Computed values

When a single Ni adatom on Pt(111) under 1.5% of biaxial compression is calculated with r2SCAN+rVV10, the closest Pt separation at the energetically most favourable adsorption site is 2.43 angstrom, the height h at the preferred adsorption site, above the top atom of the clean surface is 1.87 angstrom, the q_Bader at the most stable adsorption site is 0.54 e, the magnitude of the Hirshfeld atomic spin population N↑ − N↓ of the adatom at the minimum-energy site is 1.30 μ_B and the E_hcp − E_fcc is 0.026 eV.